First-principles data

According to r²SCAN, NiAlGe [F4̄3m] (+1.6% uniaxial strain along [110]) has a density of 5.976 g/cm³, a mean distance to the nearest neighbour of 2.419 Å, a shortest distance from Ni to its first shell of neighbours of 2.418 Å, a longest distance from Ni to its first shell of neighbours of 2.435 Å and a mean transverse strain of -0.434 %.
According to r²SCAN, Ti₃Co₂Cu [P4/mmm] has a magnetic moment of 0.16 μB/atom.
At the PET-OMat-S (machine-learned potential) level, Sc₂YGaN₄ [C2/m] (remark: without LO-TO splitting) shows a highest zone-center phonon of 615 cm-1.
At the LDA level, Ge₂Te₃ [P3̄1m] shows a calculated band gap of 0.00 eV.
According to r²SCAN, Ti₃NbN₂ [Imm2] has a Drude plasma energy (mean over directions) of 3.268 eV and a resistivity times mean free path, ρλ (mean over directions) of 15.14 10⁻¹⁶ Ω m².
According to r²SCAN, NbIr [P4/mmm] (-0.5% uniaxial strain along [100]) has a density of states within about 0.2 eV of the Fermi level of 0.771 states/eV per atom, a mean Fermi velocity of 6.454 10⁵ m/s, an energy relative to the unstrained cell of 0.485 meV/atom and a uniaxial stress, positive in tension of -1.990 GPa.
At the r²SCAN level, TiCoAuGa [I4̄m2] (at 4 GPa) shows a lowest optical phonon at the zone centre (negative if imaginary) of 132.2 cm⁻¹.
According to r²SCAN, ordered Na₁.₅Li₀.₅BF₅ [C2/m] (remark: doubtful: two programs disagree under PBEsol) has a mean distance from Li to its 6 nearest neighbours of 2.166 Å.
According to r²SCAN, FeB [Cmcm] (remark: without LO-TO splitting) has a highest zone-center phonon of 818 cm-1.
According to LDA, NbNi₂Si₂ [I4/mmm] has a density of states within about 0.2 eV of the Fermi level of 0.556 states/eV per atom.
According to r²SCAN, Ti2VC2 [R-3m] has a formation energy of -0.77 eV/atom.
At the PET-OMAD-S (machine-learned potential) level, ZnInGa₃ [Cm] shows a lowest optical phonon at the zone centre (negative if imaginary) of 39.82 cm⁻¹.